Computed values

| crystal | space group | theory | result |
|---|---|---|---|
| bandylite (Cu[B(OH)4]Cl) | - | DFT (r2SCAN) | elastic constant C16 -3.0 GPa |
| Bi6 Rh7 Y4 | Im-3m | DFT (r2SCAN) | shear modulus G 49.9 GPa; Young's modulus (Y) 131 GPa; Poisson's ratio (μ) 0.31; density 10.9 g cm⁻³; bulk modulus under hydrostatic loading 118 GPa; Ranganathan–Ostoja-Starzewski anisotropy index 0.01 |